DFT results

Formula, Symmetry, Theory, Density [g/cm³], Mean distance to the nearest neighbour [Å], Lattice constant a [Å], Lattice constant b [Å], Lattice constant c [Å], Mean distance from the Rh site to its 12 nearest neighbours [Å]
Co2RhNi, Cmmm, DFT (PBEsol), 10.23, 2.516, 5.031, 7.117, 2.533, 2.522